Simulation summary

compound, system, functional, remark, result
atomic F on F-precovered Ir(211) (5.5 F/nm²), slab cell with a surface area of 1.09 nm², rev-vdW-DF2, -, shortest bond from adsorbate F to surface Ir 1.89 Å
HF on clean IrO2(110), "coverage 0.83 per nm², reacted: split into F (on Ir) and H (on O), 1 F-H bond opened", r²SCAN+rVV10, the thin slab distorts, "shortest bond from adsorbate F to surface Ir 1.93 Å; shortest bond from adsorbate H to surface O 0.98 Å; shortest hydrogen bond (O-H···F, from the surface's H to the acceptor) 2.03 Å"